* tetragonal Hf₃Pd₅ (P4/mmm, No. 123), (110) surface plane, 9.6 Å thick film: DFT (PBEsol) density of electronic states g(E) within roughly 0.2 eV on either side of the Fermi level 0.618 states/eV per atom